Calculations on the O–S complex (O<sub>As</sub>–S<sub>As</sub>) in zinc-blende GaAs (charge +1, spin 1/2, about Cs symmetry, nucleus: As with 4 Ga at 2.45 to 2.46 Å, 6.23 Å from the atom with the most spin, mean of 2 alike) with HSE06 (remark: this charge is never the stable one; rough, as it's sensitive to the k-mesh) yield a ⁷⁵As NQCC of -6.30 MHz and a η of 0.44.